{"formula": "otherwise H-covered Si(001)-2×1 with rebonded SB steps", "case": "reaction GeH3SiH3(g) → GeH2SiH3* + H* (dissociative adsorption) at two neighbouring rebonded atoms at a step's foot (bare Si and bare Si), 4.73 nm² cell", "xc": "r2SCAN+rVV10", "remark": "this method missed its lab check on barriers", "Ea from the adsorbed state [eV]": 0.01, "apparent barrier referenced to separated reactants [eV]": -0.43, "reverse activation barrier Ea(rev) [eV]": 2.29, "ΔE‡_overall, largest rise from any state to a subsequent one [eV]": 0.01}
{"formula": "a-InGaZnO (In:Ga:Zn = 5:1:6)", "case": "O atom (bonded to 2 In and 2 Zn; 3.15 Å from the defect) at interstitial H (charge -1; as H on metal; nearest metals Zn at 1.9 Å, In at 2.0 Å, In at 2.2 Å, Zn at 3.2 Å and Ga at 3.3 Å)", "xc": "r2SCAN", "remark": "such values missed their lab check; a learned potential made the glass; usually not the lowest form at this charge", "¹⁷O quadrupolar coupling constant C_Q [MHz]": -2.12, "electric field gradient asymmetry parameter": 0.63}
{"formula": "InEt3 adsorbed on bare amorphous InGaZnO4", "case": "coverage 0.86 per nm², reacted: split into InC4H10 (on O) and C2H5 (on In), 1 In-C bond opened", "xc": "ωB97M-V//r2SCAN+rVV10", "remark": "not checked against measurements; one small patch, and a learned potential made the glass; other products may be lower", "reactive adsorption energy E_ads vs. gas-phase adsorbate (more negative = stronger binding) [eV]": -2.99}
{"formula": "a single Ir adatom at an A step (with a square microfacet) of Ru(0001)", "xc": "transition-state theory on r2SCAN+rVV10 with PBEsol's prefactor", "remark": "this method missed its lab check on barriers; the slab's magnetism may be an artefact", "Γ_hop per path for step descent at 25 °C [s⁻¹]": 7.7e-05, "Γ_hop per path for step descent at 100 °C [s⁻¹]": 0.16, "Γ_hop per path for step descent at 250 °C [s⁻¹]": 980, "Γ_hop per path for step descent at 400 °C [s⁻¹]": 120000}